Calculated properties

PrNb3O9 [P21/c]; r2SCAN meta-GGA (remark: 4f levels left out); first-order pressure coefficient of the electronic gap: 20.5 meV/GPa; calculated bandgap volume deformation potential α_V: -2.67 eV; calculated volume deformation potential of the minimum direct band gap: -2.77 eV; modulus of hydrostatic compression: 130 GPa
RhAsTe [P213]; r2SCAN meta-GGA; first-order pressure coefficient of the electronic gap: 5.7 meV/GPa; calculated bandgap volume deformation potential α_V: -0.73 eV; calculated volume deformation potential of the minimum direct band gap: -0.75 eV; modulus of hydrostatic compression: 129 GPa
Cs3CoBr5 [I4/mcm]; r2SCAN+U+rVV10; first-order pressure coefficient of the electronic gap: -64.9 meV/GPa; calculated bandgap volume deformation potential α_V: 0.93 eV; calculated volume deformation potential of the minimum direct band gap: 0.81 eV; d ln M/d ln V: 0.00; modulus of hydrostatic compression: 14.3 GPa
PdO2 [R-3m]; r2SCAN+rVV10; first-order pressure coefficient of the electronic gap: -4.6 meV/GPa; calculated bandgap volume deformation potential α_V: 0.26 eV; calculated volume deformation potential of the minimum direct band gap: 0.67 eV; modulus of hydrostatic compression: 55.7 GPa
Sr2Sc2(B2O5)(BO3)2 [P-1]; r2SCAN meta-GGA; first-order pressure coefficient of the electronic gap: 27.9 meV/GPa; calculated bandgap volume deformation potential α_V: -2.86 eV; calculated volume deformation potential of the minimum direct band gap: -3.79 eV; modulus of hydrostatic compression: 103 GPa
quadruple perovskite SmCu3Fe4O12; r2SCAN+U (remark: 4f levels left out; 4f moments left out); first-order pressure coefficient of the electronic gap: -6.3 meV/GPa; calculated bandgap volume deformation potential α_V: 1.32 eV; calculated volume deformation potential of the minimum direct band gap: 1.56 eV; d ln M/d ln V: 0.13; modulus of hydrostatic compression: 210 GPa
Na3Fe(SO4)3 [R-3]; r2SCAN+U; first-order pressure coefficient of the electronic gap: 21.6 meV/GPa; calculated bandgap volume deformation potential α_V: -0.97 eV; calculated volume deformation potential of the minimum direct band gap: -0.97 eV; d ln M/d ln V: 0.00; modulus of hydrostatic compression: 44.8 GPa
AgCd2AlTe4 [I-42m]; r2SCAN+rVV10; first-order pressure coefficient of the electronic gap: 79.8 meV/GPa; calculated bandgap volume deformation potential α_V: -3.66 eV; calculated volume deformation potential of the minimum direct band gap: -3.66 eV; modulus of hydrostatic compression: 45.9 GPa